We ran LDA on a perovskite SrTiO<sub>3</sub>/CaHfO<sub>3</sub> (111) superlattice (3 and 1 cation planes in turn, stress-free, space group R3, pseudocubic axes a ≤ b ≤ c) (remark: the same calculation in PBEsol on the r2SCAN+rVV10 structure missed its lab check) and found that its ε<sub>∞</sub>,aa is 5.60, its relative permittivity at optical frequencies for E ∥ b is 5.60 and its electronic (ion-clamped) permittivity along c is 5.62.
When layered hexagonal ZnO doped with 41.7 cat% Mg, held flat (zero stress, one Zn<sub>28</sub>Mg<sub>20</sub>O<sub>48</sub> special quasirandom structure (SQS)) is calculated with r²SCAN (remark: not checked against measurements), the a-axis lattice parameter is 3.454 Å and the lattice parameter c is 4.323 Å.
We ran r2SCAN+rVV10 on isolated Rh atom on free-standing monolayer 1H-MoS<sub>2</sub> containing a tilt grain boundary of misorientation angle 21.8° made of 5- and 7-membered rings with Mo-Mo homoelemental bonds (saddle-point geometry for through-sheet diffusion) and found that its vertical distance from the sheet midplane is 0.00 Å, its net Bader charge of Rh is -0.07 e, its d<sub>min</sub>(Rh–S) is 2.35 Å, its d<sub>min</sub>(Rh–Mo) is 2.45 Å and its energy cost of deforming the sheet is 1.69 eV.
When Ca-substituted wurtzite AlN, 18.8% on cation sites, with 6.25% of N sites vacant to compensate (zero stress, one Al<sub>39</sub>Ca<sub>9</sub>N<sub>45</sub> special quasirandom structure (SQS)) is calculated with r2SCAN+rVV10, the c-axis longitudinal speed of sound under open-circuit conditions is 8.67 km s⁻¹.
When the reaction SiC* → C* + Si* on Co/Si-terminated CoSi(100) is calculated with harmonic transition-state theory on optB88-vdW//rev-vdW-DF2 (remark: the same calculation in rev-vdW-DF2 missed its lab check on barriers; the surface itself rearranges), the log10 of the reverse rate constant in s⁻¹ at 300 °C, per site at unit coverages is 9.6.
When an interstitially incorporated N<sub>2</sub> molecule in amorphous indium-gallium oxide (In:Ga molar ratio of 1:5) (at the edge of a void, where it stays intact as N<sub>2</sub> at net charge 0, neither N attached to a metal, electron chemical potential at the CBM, N<sub>2</sub> gas reservoir) is calculated with r²SCAN (remark: a learned potential made the glass; not checked against measurements; without dispersion; one site in one model), the defect formation energy E^f[X^q] for q = 0 is 1.14 eV.
We ran GGA-PBEsol on cation–anion co-doped tetragonal ZrO<sub>2</sub> (P42/nmc) with Nb on 6.25% of cation sites and N on 3.12% of anion sites (zero stress, one Zr<sub>30</sub>Nb<sub>2</sub>O<sub>62</sub>N<sub>2</sub> special quasirandom structure (SQS)) (remark: not checked against measurements) and found that its mean high-frequency relative permittivity is 5.78.
We ran transition-state theory on ωB97M-V//r2SCAN+rVV10 on the reaction O-H* + Si(nPr)Cl3 → O-Si(nPr)Cl2* + HCl (Si(nPr)Cl3 = trichloro(propyl)silane) on amorphous Al<sub>2</sub>O<sub>3</sub> with 7.2 OH/nm² (10 Pa gas pressure, 1.11 nm² cell) (remark: r2SCAN+rVV10 missed its lab check on sticking probabilities; one patch of a glass that a learned potential made; other bonds change too; the slab has a lower form) and found that its log k<sub>b</sub> (base 10, backward reaction, s⁻¹) at 250 °C is 4.6 and its log10 of the reaction probability per surface collision at 250 °C is -0.1.
When the reaction O-H* + Ru(EtCp)(NC4H4) → O-Ru(EtCp)* + pyrrole (Ru(EtCp)(NC4H4) = (ethylcyclopentadienyl)(pyrrolyl)ruthenium) on a-WO<sub>3</sub> with 4.1 OH/nm² (W native oxide model) (cell footprint 1.46 nm²) is calculated with HSE06-D3(BJ)//r2SCAN+rVV10 (remark: r2SCAN+rVV10 missed its lab check on barriers; one patch of a glass that a learned potential made), the E<sub>TS</sub> − E<sub>IS</sub>, with the adsorbed state as initial state (IS) is 0.51 eV and the transition-state energy relative to the separated reactants is -1.09 eV.
We ran r2SCAN-D4//ωB97X-D3(BJ) on gas-phase MoF<sub>2</sub>⁺ production via e⁻ + MoF<sub>2</sub>(OH) → MoF<sub>2</sub>⁺ + OH + 2e⁻ (remark: not checked against measurements) and found that its thermochemical threshold at 0 K is 13.29 eV.
When the point defect V<sub>C</sub> in cubic diamond (C) (total magnetic moment 0 μB for q = 0 and 1 μB for q = -1, metastable configuration at q = -1) is calculated with HISS (remark: the spin is unsure; may be a broken-symmetry spin state; such values missed their lab check), the relaxation energy in charge state 0, from the equilibrium geometry of charge state -1 is 0.13 eV, the electron–phonon coupling strength (Huang–Rhys factor) in charge state 0, from the geometry of charge state -1 is 1.6, the effective harmonic phonon energy of the q = 0 potential energy curve in the 0/-1 configuration coordinate diagram is 84 meV, the relaxation energy in charge state -1, from the equilibrium geometry of charge state 0 is 0.12 eV, the electron–phonon coupling strength (Huang–Rhys factor) in charge state -1, from the geometry of charge state 0 is 1.5 and the effective harmonic phonon energy of the q = -1 potential energy curve in the 0/-1 configuration coordinate diagram is 81 meV.
We ran GGA-PBEsol on ZrO<sub>2</sub> (polar orthorhombic Pca2₁) doped with Sc on 6.25% of the cation sublattice and charge-balanced by vacancies on 1.56% of O sites (lattice-matched to the polar phase's (111) plane under +2% biaxial strain, own minimum-energy orientation, cation disorder from a single Zr<sub>30</sub>Sc<sub>2</sub>O<sub>63</sub> SQS) (remark: not checked against measurements) and found that its film energy relative to the polar orthorhombic phase (Pca2_1) film is 0.0 meV per formula unit.
We ran PBE0-D3(BJ)//ωB97X-D3(BJ) on the gas-phase dissociative electron attachment e⁻ + Si(OtBu) → Si + OtBu⁻ (remark: not checked against measurements) and found that its thermochemical threshold at 0 K is 2.81 eV.
We ran r2SCAN+rVV10//rev-vdW-DF2 on the reaction NH3* + F* → NH2* + HF* on Rh(111) precovered with 6.0 N per nm² (1.01 nm² of surface per periodic cell) (remark: the same calculation in rev-vdW-DF2 missed its lab check on clean surfaces' barriers; the layer has a lower arrangement that the search missed; the slab's lower magnetic state isn't used) and found that its transition-state energy relative to that on the clean surface, both referenced to the gas phase is 0.23 eV.
When a Zn atom (bonded to 4 O; 3.05 Å from the defect) at interstitial H (charge +1; as a hydroxyl; nearest metals Zn at 2.3 Å, In at 2.7 Å, In at 2.7 Å, In at 2.8 Å and Zn at 3.0 Å) in amorphous phase of InGaZnO<sub>4</sub> (3 K/ps quench) is calculated with r²SCAN (remark: such values missed their lab check; a learned potential made the glass), the ⁶⁷Zn quadrupole coupling constant (C_Q) is 28.4 MHz and the EFG tensor asymmetry is 0.41.
We ran optB88-vdW//r2SCAN+rVV10 on the reaction [C4H9O3P]H* + Hf(OtBu)4 → [C4H9O3P]Hf(OtBu)3* + tBuOH (Hf(OtBu)4 = tetrakis(tert-butoxo)hafnium) at a full inhibitor layer of butylphosphonic acid (bound by BuPO3H2 + OH* → PC4H10O3* + H2O; 3.4 per nm²) on amorphous SiO<sub>2</sub> with 4.1 OH/nm² (cell footprint 1.45 nm²) (remark: not checked against measurements; a chelated product may be lower; one patch of a glass that a learned potential made; the slab has a lower form) and found that its ΔE, separated reactants → adsorbed products is -1.10 eV and its energy of the separated products relative to the separated reactants is -1.32 eV.
We ran transition-state theory with Eckart tunneling on PW6B95-D3(BJ)//ωB97X-D3(BJ) on the gas-phase oxidative addition MoHCp(CO)2 + NH3 → MoH2(NH2)Cp(CO)2 (remark: the same calculation in ωB97M-V missed its lab check on rates; may be far slower at low pressure; the pair may be trapped as a complex) and found that its log10 rate constant (cm3 molecule-1 s-1, 100 °C, high-P limit) is -18.1, its log10 rate constant (cm3 molecule-1 s-1, 200 °C, high-P limit) is -17.2, its log10 rate constant (cm3 molecule-1 s-1, 300 °C, high-P limit) is -16.5 and its log10 rate constant (cm3 molecule-1 s-1, 400 °C, high-P limit) is -16.0.
When a tetragonal BaTiO<sub>3</sub>(001) thin film (space group P4mm) with gold (001) top and bottom electrodes shorted together (17 cation planes thick, ending in BaO, fcc Au strained to fit the film, abrupt single-domain model, at the interface that the polarization points away from) is calculated with r2SCAN+rVV10 (remark: not checked against measurements), the interlayer spacing between the last cation layer of the film and the first electrode layer is 2.79 Å, the corrugation of the electrode plane nearest the film is 0.65 Å, the areal Bader charge density of the nearer half of the electrode is -0.06 e/nm², the average Bader charge of the film's outermost O atoms is -1.24 e and the largest outward offset of the film's O from its terminal cation layer is 0.18 Å.
We ran HISS on interstitial N in wurtzite GaN in P63mc (net spin 1 μB at charge 0 and 0 μB at charge -1) (remark: this method missed its lab check) and found that its acceptor ionization energy (0/1-) is 3.02 eV and its E<sub>c</sub> − ε(0/1-) is 1.04 eV.
When interstitial Na in monoclinic HfO2 in P21/c is calculated with HSE (remark: this charge state isn't settled), the nearest-neighbor Na-O distance (charge state -1) is 2.04 Å.
We ran transition-state theory with Eckart tunneling on ωB97M-V//ωB97X-D3(BJ) on the ligand-exchange pathway from TaBr<sub>5</sub> + SiH<sub>2</sub>Cl<sub>2</sub> to TaBr<sub>4</sub>Cl + SiH<sub>2</sub>BrCl in the gas phase (remark: not checked against measurements) and found that its common logarithm of the limiting high-pressure reaction probability per collision at 100 °C is -14.9, its common logarithm of the limiting high-pressure reaction probability per collision at 200 °C is -13.0, its common logarithm of the limiting high-pressure reaction probability per collision at 300 °C is -11.7 and its common logarithm of the limiting high-pressure reaction probability per collision at 400 °C is -10.8.
We ran rev-vdW-DF2 on an isolated Fe atom on H–Si(111) with one H bonded to every outermost Si atom (remark: the same calculation in r2SCAN+rVV10 missed its lab check on metal adatoms; the adatom is metastable, as it's lower once it enters or rearranges the surface; it lies within the top layers, so is no ordinary adatom) and found that its E<sub>ads</sub> (vs. isolated atom, negative = bound) is -2.795 eV.
We ran GGA-PBEsol on cubic zinc-blende AlN with 8.33% of the cations substituted by Yb (zero stress, one Al<sub>44</sub>Yb<sub>4</sub>N<sub>48</sub> special quasirandom structure (SQS)) (remark: not checked against measurements) and found that its a-axis lattice parameter is 4.439 Å.
We ran HSE06 (partly with r2SCAN force constants) + T-matrix and Boltzmann transport on the point defect Zr<sub>C</sub> in beta-SiC (neutral, Zr relaxed off-center, resembling a vacancy-interstitial pair) (remark: the same calculation in r2SCAN missed its lab check; may not be converged in the phonon mesh; from a small supercell, whose images affect the defect strongly) and found that its lattice thermal conductivity at 300 K for a defect concentration of 1 × 10¹⁷ cm⁻³ is 535 W m⁻¹ K⁻¹, its lattice thermal conductivity κ<sub>L</sub> (300 K, 1e18 defects/cm³) is 498 W m⁻¹ K⁻¹, its κ<sub>L</sub> at 300 K with 1 × 10¹⁹ defects/cm³ is 353 W m⁻¹ K⁻¹ and its 300 K lattice thermal conductivity at a defect density of 1E20 cm-3 is 152 W m⁻¹ K⁻¹.